Computed values

Zn displaced from its lattice site in GaAs was studied in PBEsol with the dimer method, where its energy barrier for return equals 0.178 eV.

Within PBEsol with the dimer method, knock-on displacement of Sn in Ge (ε = +1.5%) is found to have an energy barrier for return of 0.886 eV.

Within PBEsol with the dimer method, the Tl primary knock-on atom in GaAs strained by +2.5% is found to have an energy barrier for return of 0.0984 eV.

Al knocked out of GaP at +1.7% strain was studied in PBEsol with the dimer method, where its energy barrier for return equals 0.498 eV.